Computed values

| Crystal | Symmetry | System | Theory | Remark | Result |
|---|---|---|---|---|---|
| GaP | F-43m | interstitial H at the Ga core of the Lomer edge dislocation, Burgers vector 1/2⟨110⟩, line along ⟨110⟩, glide plane (001), core structure: 5/7 ring, one defect per 15.4 Å of line | r²SCAN | the crystal between the cell's cores is strongly sheared | distance from H to its nearest atom (at the core, charge +1) 1.69 Å; Löwdin charge of H (at the core, charge +1) -0.09 e; distance of its best site from the core's centre (charge +1) 1.2 Å; excess Voronoi volume of its best site in the clean core (charge +1) -0.1 % |
| GaAs | F-43m | interstitial H at the Ga core of the Lomer edge dislocation, Burgers vector 1/2⟨110⟩, line along ⟨110⟩, glide plane (001), core structure: 5/7 ring, one defect per 16.0 Å of line | r²SCAN | the crystal between the cell's cores is strongly sheared | distance from H to its nearest atom (in the bulk, charge +1) 1.54 Å; Löwdin charge of H (in the bulk, charge +1) -0.03 e |
| AlAs | F-43m | interstitial H at the As core of the 30° Shockley partial, Burgers vector 1/6⟨112⟩, line along ⟨110⟩, glide plane (111), core structure: glide set, with its core atoms paired along the line, one defect per 16.1 Å of line | r²SCAN | - | distance from H to its nearest atom (at the core, charge -1) 1.52 Å; Löwdin charge of H (at the core, charge -1) 0.04 e; distance of its best site from the core's centre (charge -1) 1.0 Å; excess Voronoi volume of its best site in the clean core (charge -1) 2.9 % |
| GaSb | F-43m, no. 216 | H_i at the 30° Sb-core Shockley partial, Burgers vector 1/6⟨112⟩, line along ⟨110⟩, glide plane (111), core structure: glide set, with its core atoms paired along the line, one defect per 17.3 Å of line | r²SCAN | - | distance from H to its nearest atom (in the bulk, charge +1) 1.77 Å; Löwdin charge of H (in the bulk, charge +1) -0.09 e |